clean Ge(100)-p(2×2) surface with asymmetric dimers, surface Ge atom (bonded to H and 3 Ge; 0.5 Å below the adsorbate-free surface's top heavy atom) beside reacted AsH3 (split into AsH2 (on Ge) and H (on Ge)), surface coverage 0.78 nm⁻² by HSE06 ΔSCF on r2SCAN+rVV10 geometries (remark: its lab check passed, but had no case like this; a 3p hole stands in for the 3d one; other products may be lower) → Ge 3d5/2 binding energy (referenced to the vacuum level of the adsorbate-free surface, calibrated to one measured line) 34.05 eV, Ge 3d5/2 binding energy shift relative to the substrate peak 0.23 eV
Si0.5Ge0.5(100)-2×1 with 1 ML of H (one on every dimer atom), surface Ge atom (bonded to H and 2 Ge, and to Ga of the adsorbate; 0.2 Å above the adsorbate-free surface's top heavy atom) beside reacted GaMe3 (split into C2H6Ga (on Ge) and CH3 (on Si)), surface coverage 0.82 nm⁻² by r2SCAN ΔSCF on r2SCAN+rVV10 geometries (remark: its lab check passed, but had no case like this; one random arrangement of the alloy; a 3p hole stands in for the 3d one; other products may be lower) → Ge 3d5/2 binding energy (referenced to the vacuum level of the adsorbate-free surface, calibrated to one measured line) 33.64 eV, Ge 3d5/2 binding energy shift relative to the substrate peak 0.01 eV, initial-state contribution to the Ge 3d5/2 core-level shift relative to the substrate peak -0.19 eV, final-state (screening) contribution to the Ge 3d5/2 binding energy shift from the substrate line 0.20 eV